First-principles data

Within r2SCAN+D3(BJ), Bi8Te3SeS2 (space group Pm, no. 6) is found to have an energy of mixing from Bi4Se2S and Bi4Te2S in the R-3m structure of 1.760 meV/atom.